Q: What does GGA-PBEsol give for the (100) surface of EuSnF7 [P21] (11.8 Å film)?
A: The mean nearest-neighbor separation is 2.006 Å, the distance between the top and bottom atomic planes of the slab is 11.98 Å and the minimum nearest-neighbour distance is 1.908 Å.

Task: estimate the r²SCAN result for the (100) surface of Sr2CaAu [Pnma] (11.9 Å film).
Answer: mean nearest-neighbor separation 3.059 Å, distance between the top and bottom atomic planes of the slab 10.86 Å and minimum nearest-neighbour distance 2.843 Å

Task: estimate the r²SCAN result for WRuNi2(100) [I-4m2] (slab thickness = 7.4 Å).
Answer: mean nearest-neighbor separation 2.492 Å, distance between the top and bottom atomic planes of the slab 5.642 Å and minimum nearest-neighbour distance 2.448 Å

Q: What does GGA-PBEsol give for a (010)-cut slab of Ti3V2C5 (ca. 8 Å thick, outermost titanium exchanged for zirconium)?
A: The mean nearest-neighbor separation is 2.043 Å, the thickness excluding van der Waals radii is 6.634 Å and the nearest-neighbour separation between a substitutional atom and the host film is 2.092 Å.